Within r2SCAN, cubic CoSnGe in F-43m is found to have a ρ_calc of 8.13 g/cc, a ΔE vs. competing phases of 145 meV/atom, an energy of cohesion of 3.88 eV atom⁻¹ and a D(EF) of 0.48 per eV per atom. Zn2Ti3O8 in P4332 was studied in r2SCAN, where its ρ_calc equals 4.55 g/cc, its ΔE vs. competing phases equals -12 meV/atom and its energy of cohesion equals 5.88 eV atom⁻¹. As measured, it has a density of 4.52 g/cm³ (ordered spinel, X-ray density). Pd6SiAs in Pmc21 was studied in MS2, where its ρ_calc equals 10.44 g/cc and its D(EF) equals 0.40 per eV per atom. monoclinic RbGeCl3 in P21/m was studied in r2SCAN+rVV10, where its ρ_calc equals 2.97 g/cc, its ΔE vs. competing phases equals -28 meV/atom and its energy of cohesion equals 3.33 eV atom⁻¹.